First-principles data

Formula & System & Theory & Remark & Result \\
\hline
low-density a-SiO$_{2}$ & one NH3 molecule, at the minimum-energy site of one simulation cell, centre 2.45 Å from the closest atom of the guest-free glass, closest contact N···Si = 2.00 Å & r2SCAN on r2SCAN+rVV10 geometries & not checked against measurements; the glass is a bond-switching model & incorporation energy relative to the isolated gas species (negative if bound) -0.82 eV \\
gas-phase DI process e⁻ + BF(OH)$_{2}$ → 2e⁻ + BF(OH)⁺ + OH & - & PBE0-D3(BJ)//ωB97X-D3(BJ) & not checked against measurements & reaction threshold energy from thermochemistry at 0 K 13.88 eV \\
Si(001)-2x1:H & reaction GeCl4(g) + H* → GeCl3* + HCl(g) (exchange with a surface group; the two bonds swap partners) at a surface Si atom, 2.36 nm² surface cell & transition-state theory on ωB97M-V//r2SCAN+rVV10 & not checked against measurements & log10 k$_{ads}$→TS (k in s⁻¹) at 800 °C 5.1; log10 k$_{ads}$→TS (k in s⁻¹) at 1000 °C 6.4 \\
gaseous MoMe5⁻ & triplet, anion of: pentamethylmolybdenum & ωB97X-D3(BJ) & - & shortest central atom–ligand distance d(Mo–C) 2.121 Å; max. central atom-ligand distance d(Mo-C) 2.260 Å; smallest C–Mo–C valence angle 90 degrees; maximum bond angle θ(C-Mo-C) 180 degrees \\